Calculated properties

With r2SCAN, we obtain for TiSiAs (P4/nmm, no. 129) an electrical resistivity due to phonon scattering at room temperature in the direction of highest conductivity, calculated with r²SCAN of 16.44 μΩ cm, a r2SCAN electrical resistivity anisotropy ratio (max/min) of 4.66, a phonon contribution to the electrical resistivity at 77 K (Ziman formula) of 2.58 μΩ cm, a temperature coefficient of the phonon-limited resistivity at room temperature in r2SCAN of 0.389 % per K, a r2SCAN Drude scattering time τ at room temperature of 10.1 fs and a plasma energy ħω_p (r2SCAN) of 4.66 eV.